Calculated properties

YScWO6 (No. 163) was studied in HSE06, where its computed band gap equals 4.8 eV.

Within r2SCAN, Y2NiGa (No. 11) (remark: metallic, and in good metals electrons carry most of the heat) is found to have a bulk over shear modulus of 2.72, a longitudinal sound speed of 4.24 km/s, a transverse sound speed of 2.11 km/s, a mean sound speed of 2.36 km/s, a Debye temperature of 252 K and a minimum lattice thermal conductivity of 0.60 W/(m K).